Calculated properties

HSEsol predicts that BaAg4Te3 (P4/mmm) has a formation enthalpy of -0.61 eV per atom. PBE gives rhombohedral double perovskite Pb2ScTaO6 a density of 8.78 g/cm3, an E_compound − E_competing phases of -5 meV/atom and a cohesive energy of 6.05 eV per atom. r2SCAN predicts that tetragonal Zr2GeH (I4/mcm) has a shear elastic modulus of 94 GPa and a tensile modulus of 229 GPa. HSE06 predicts that cubic TiPtSi (F-43m) has a calculated min. direct gap of 2.67 eV. r2SCAN+U+rVV10 gives rhombohedral MoI3 (R-3) a magnetization M of 0.75 μB/atom. r2SCAN predicts that monoclinic K4Au5Sn (Cm) (non-spin-polarized) has a density of 7.31 g/cm3, a cohesive energy of 2.73 eV per atom and a DOS at the Fermi level of 0.29 per eV per atom. r2SCAN gives cubic RbAgHgF6 (F-43m) a volume per atom of 17.8 Å3/atom. HSE06 predicts that AgNO2 (Imm2) has a magnetization M of 0.00 μB/atom.